Simulation summary

Q: What does MACE-MPA-0 (machine-learned potential) give for Mg$_{3}$Si$_{2}$GeN$_{6}$ [P31m, No. 157]?
A: The lowest zone-centre optic mode frequency (negative when imaginary) is 153.8 cm⁻¹.

Q: What does PBEsol give for Ta$_{5}$Ge$_{3}$ [I4/mcm, No. 140] ((001) plane strained biaxially by +2.4%)?
A: The near-Fermi-level density of states (DOS, window half-width ≈ 0.4 eV) is 0.396 states/eV per atom, the strain energy is 21.51 meV per atom and the average of the two in-plane principal stresses (tension taken as positive) is 8.451 GPa.